First-principles data

[PET-OMat-S (machine-learned potential)] Fe6CoPt (P4/mmm) (remark: without LO-TO splitting): highest zone-center phonon = 278 cm⁻¹
[Stillinger-Weber (force field)] HgZn2SeTe2 (P3m1), (0001) biaxial strain, ε = -3.6% (remark: without LO-TO splitting): highest zone-center phonon = 318 cm⁻¹